the gas-phase protolysis GeCl2(OCH3)2 + CH3OH → GeCl(OCH3)3 + HCl
functional: CCSD(T)//ωB97X-D3(BJ)
reaction enthalpy at 298 K: 17.7 kJ/mol

α-quartz SiO₂, F interstitial defect (Fᵢ), spin magnetic moments of 0 and 1 μB in charge states +1 and 0, respectively, metastable in charge state +1
functional: DD-r2SCAN
remark: the same atoms are lower as another defect
mass-weighted displacement ΔQ between the charge states (+1/0): 7.17 amu^½ Å
largest displacement of an atom between the charge states (+1/0): 0.89 Å